r²SCAN+rVV10 gives an unsupported 6-cation-layer HfO2 (111) slab cleaved from the monoclinic P21/c phase (bare, doped with 1 La for Hf and 1 interstitial H per 49 Å² cell, dopants in the middle layers) (remark: not checked against measurements) an E_sol (from H2O and hexagonal La2O3, releasing m-HfO2) of 0.927 eV per La and a magnitude of the dopant-induced change in the vacuum potential step across the slab of 0.05 eV.

one-shot HSE06 on r²SCAN+rVV10 orbitals and geometries gives an unsupported 6-cation-layer ZrO2 (001) slab cleaved from the monoclinic P21/c phase (2×1 cell, bare, 1 La on Zr sites and 1 F on O sites per 54 Å² cell, dopants in the middle layers) (remark: not checked against measurements) a lanthanum dissolution energy (hexagonal La2O3 + HF in, monoclinic ZrO2 + H2O out) of -0.594 eV per La.

LDA on r²SCAN+rVV10 geometries gives a free-standing (101)-oriented anatase TiO2 film (I41/amd, 6 cation layers thick) (2×1 cell, bare, 2 La_Ti + 1 V_O per 39 Å² cell, dopants in the second cation layer) (remark: not checked against measurements) a solution energy (taking up hexagonal La2O3 and giving off rutile TiO2) of 0.611 eV per La and a change in vacuum-level offset upon doping (face nearer the dopants minus far face) of -0.30 eV.